Computed values

Crystal; Symmetry; Case; Functional; Result
triclinic Zr₆ZnN; P1̄, #2; bismuth replacing zirconium (Bi(Zr)) (13-fold site), 1 in every 18 substituted; DFT-HSE06; density of states within about 0.4 eV of the Fermi level 0.545 states/eV per atom
CsCl-type CoGa; -; gold replacing cobalt (Au(Co)), 1 in every 16 substituted; rev-vdW-DF2; "density of states within about 0.4 eV of the Fermi level 0.599 states/eV per atom; spin polarisation near the Fermi level 14.18 %; net spin moment of the cell 4.293 μB; largest spin moment on one atom 0.332 μB"
trigonal Ti₆NO₂; P3̄1m, #162; neutral oxygen vacancy defect (Vac(O)), 27-atom supercell; DFT-PBEsol; density of states within about 0.4 eV of the Fermi level 0.693 states/eV per atom
tetragonal Ba₂LiAg₃Ge₄; P4̄m2, #115; -; DFT-PBEsol; density of states within about 0.4 eV of the Fermi level 0.511 states/eV per atom